Calculated properties

In substitutional at the S site of freestanding single-layer 2H-WS$_2$ by r²SCAN+rVV10 → preferred charge state when the Fermi level lies at the middle of the band gap 0.00 e